| formula | symmetry | case | functional | DOS near E_F (about ±0.4 eV) [states/eV per atom] |
|---|---|---|---|---|
| Nb3Br8 | - | sheet | DFT-HSE06 | 0.255 |
| Ca2Ga5Al3 | P-4m2 | - | DFT-r2SCAN | 0.225 |
| La2RuNi3 | R-3m | Zr(La) center, substitution level 1/8 | HISS+SOC | 0.505 |
| IrCoZn6 | Pmm2 | - | DFT-r2SCAN | 0.413 |